With r²SCAN+rVV10 with HSE06 band edges, we obtain for F-43m YPtSb(100) on Pm-3m BaSnO3(100) a VBM of YPtSb relative to BaSnO<sub>3</sub> of 3.34 eV and a CBM of YPtSb relative to BaSnO<sub>3</sub> of 1.40 eV.

With r²SCAN+rVV10 with HSE06 band edges, we obtain for tetragonal Ba<sub>3</sub>In<sub>2</sub>O<sub>6</sub> (001) covered by cubic FeCo (110) (remark: this method failed a lab check: a barrier's change between two metals on one substrate) an E<sub>c</sub> − E<sub>F</sub> at the interface of 0.255 eV and an E<sub>F</sub> − E<sub>v</sub> at the interface of 1.86 eV.

Calculations on P42/mnm TiO2(100) on Fm-3m NaI(100) with r²SCAN+rVV10 yield a work per unit area to separate the interface into two free surfaces of 0.443 J/m², a shortest nearest-neighbour distance across the interface of 2.33 Å and a potential step due to the interface dipole of 0.498 eV.

With r²SCAN+rVV10 with HSE06 band edges, we obtain for the cubic GaAs (110)/tetragonal Bi<sub>2</sub>MgO<sub>6</sub> (110) heterointerface a VBM of GaAs relative to Bi<sub>2</sub>MgO<sub>6</sub> of 1.74 eV and a CBM of GaAs relative to Bi<sub>2</sub>MgO<sub>6</sub> of 1.98 eV.

With r²SCAN+rVV10 with HSE06 band edges, we obtain for monolayer SnO stacked on monolayer MgAl<sub>2</sub>S<sub>4</sub> a CBM of SnO relative to MgAl<sub>2</sub>S<sub>4</sub> of 0.815 eV.

With r²SCAN+rVV10, we obtain for cubic LaZn (100) grown on cubic NaH (100) (remark: this method failed a lab check: work of separation) a work per unit area to separate the interface into two free surfaces of 0.699 J/m².

Calculations on Pnma MgB4(001) on P63/mmc WSe2(0001), fit 2 with r²SCAN+rVV10 yield a shortest nearest-neighbour distance across the interface of 2.89 Å.

With r²SCAN+rVV10 with HSE06 band edges, we obtain for cubic Na<sub>2</sub>Se (111) covered by monoclinic CoGe (110) (remark: this method failed a lab check: a barrier's change between two metals on one substrate) an E<sub>c</sub> − E<sub>F</sub> at the interface of 1.14 eV and an E<sub>F</sub> − E<sub>v</sub> at the interface of 1.80 eV.

Calculations on Sc3MgN [Pm-3m] with r2SCAN yield a net spin moment of 0.00 μB/atom.

With HSE06+SOC, we obtain for In0.5625Al0.4375As/In0.5Ga0.5As on InP(001) a CBM of In<sub>0.5</sub>Ga<sub>0.5</sub>As relative to In<sub>0.5625</sub>Al<sub>0.4375</sub>As of -0.408 eV, a VBM of In<sub>0.5625</sub>Al<sub>0.4375</sub>As relative to In<sub>0.5</sub>Ga<sub>0.5</sub>As of -0.233 eV, a calculated band gap of In<sub>0.5625</sub>Al<sub>0.4375</sub>As of 1.29 eV and a calculated band gap of In<sub>0.5</sub>Ga<sub>0.5</sub>As of 0.652 eV.

With r²SCAN+rVV10, we obtain for Cmce BaB2Se6(001) on Cc Cu2GeSe3(010) a work per unit area to separate the interface into two free surfaces of 0.245 J/m², a shortest nearest-neighbour distance across the interface of 3.41 Å and a potential step due to the interface dipole of 0.0265 eV.

Calculations on Fd-3m LaPt2(111) on P63/mmc Nd(0001) with r²SCAN+rVV10 yield a work per unit area to separate the interface into two free surfaces of 2.78 J/m², a shortest nearest-neighbour distance across the interface of 2.78 Å and a contact potential difference V<sub>CPD</sub> of 0.514 eV.

Calculations on rhombohedral Ba<sub>2</sub>NF (10-14) covered by tetragonal RuO<sub>2</sub> (101) with r²SCAN+rVV10 with HSE06 band edges (remark: this method failed a lab check: a barrier's change between two metals on one substrate) yield an E<sub>c</sub> − E<sub>F</sub> at the interface of 0.906 eV and an E<sub>F</sub> − E<sub>v</sub> at the interface of 0.932 eV.

Calculations on the CdMgSe (Cd content 81.25%)/Hg<sub>0.1875</sub>Cd<sub>0.8125</sub>S<sub>0.375</sub>Se<sub>0.625</sub> interface on ZnTe(001) with HSE06+SOC yield a CBM of Hg<sub>0.1875</sub>Cd<sub>0.8125</sub>S<sub>0.375</sub>Se<sub>0.625</sub> relative to Cd<sub>0.8125</sub>Mg<sub>0.1875</sub>Se of -0.401 eV, a VBM of Cd<sub>0.8125</sub>Mg<sub>0.1875</sub>Se relative to Hg<sub>0.1875</sub>Cd<sub>0.8125</sub>S<sub>0.375</sub>Se<sub>0.625</sub> of -0.125 eV, a calculated band gap of Cd<sub>0.8125</sub>Mg<sub>0.1875</sub>Se of 1.74 eV and a calculated band gap of Hg<sub>0.1875</sub>Cd<sub>0.8125</sub>S<sub>0.375</sub>Se<sub>0.625</sub> of 1.21 eV.

With r²SCAN+rVV10 with HSE06 band edges, we obtain for the monoclinic Gd<sub>3</sub>BiO<sub>3</sub> (100)/tetragonal InGaAs<sub>2</sub> (100) [zincblende (110)] heterointerface (remark: 4f levels left out) a VBM of Gd<sub>3</sub>BiO<sub>3</sub> relative to InGaAs<sub>2</sub> of 1.24 eV and a CBM of Gd<sub>3</sub>BiO<sub>3</sub> relative to InGaAs<sub>2</sub> of 1.30 eV.

Calculations on R-3m GeSb2Te4(0001) on P21/c Ba2TiO4(001) with r²SCAN+rVV10 yield a work per unit area to separate the interface into two free surfaces of 0.291 J/m², a shortest nearest-neighbour distance across the interface of 3.10 Å and a potential step due to the interface dipole of 0.691 eV.

With r²SCAN+rVV10, we obtain for Ag (001) in contact with Ta-terminated Ta<sub>2</sub>N (0001) (ε-Fe2N type) a reversible work per unit area to separate the interface into two free surfaces of 3.25 J/m², a min(W<sub>sep</sub>, 2γ_metal) of 2.59 J/m², a Young–Dupré contact angle of 0 ° and a metal–substrate distance of 2.25 Å.

With r²SCAN+rVV10 with HSE06 band edges, we obtain for the tetragonal AlInAs<sub>2</sub> (112) [zincblende (110)]/tetragonal CdSnP<sub>2</sub> (110) heterointerface, coincidence cell 2 a VBM of AlInAs<sub>2</sub> relative to CdSnP<sub>2</sub> of 0.191 eV and a CBM of AlInAs<sub>2</sub> relative to CdSnP<sub>2</sub> of 0.390 eV.

With r²SCAN+rVV10, we obtain for Zn (0001) in contact with N-terminated Ta<sub>2</sub>N (11−21) (ε-Fe2N type) a reversible work per unit area to separate the interface into two free surfaces of 1.42 J/m², a Young–Dupré contact angle of 0 ° and a metal–substrate distance of 1.53 Å.

With r²SCAN+rVV10 with HSE06 band edges, we obtain for the cubic ScN (100)/tetragonal MgSb<sub>2</sub>O<sub>6</sub> (001) heterointerface, coincidence cell 2 a VBM of ScN relative to MgSb<sub>2</sub>O<sub>6</sub> of 1.60 eV and a CBM of ScN relative to MgSb<sub>2</sub>O<sub>6</sub> of -0.752 eV.

Calculations on Fe<sub>3</sub>Ca on top of a-ZrO<sub>2</sub> with r²SCAN with HSE06 band edges (remark: a learned potential made the glass; doubtful) yield an E<sub>F</sub> − E<sub>v</sub> at the interface of 4.38 eV.

With r²SCAN+rVV10, we obtain for cubic MgAg (110) grown on tetragonal MoO<sub>2</sub> (100) a shortest nearest-neighbour distance across the interface of 1.92 Å and a contact potential difference V<sub>CPD</sub> of -2.17 eV.

Calculations on Fm-3m Ag(100) on P21/c LaVO4(011) with r²SCAN+rVV10 (remark: this method failed a lab check: work of separation) yield a work per unit area to separate the interface into two free surfaces of 0.468 J/m².

With r²SCAN+rVV10 with HSE06 band edges, we obtain for the tetragonal ZrO<sub>2</sub> (100)/tetragonal MgF<sub>2</sub> (100) heterointerface, coincidence cell 2 a VBM of ZrO<sub>2</sub> relative to MgF<sub>2</sub> of 2.51 eV and a CBM of ZrO<sub>2</sub> relative to MgF<sub>2</sub> of -1.43 eV.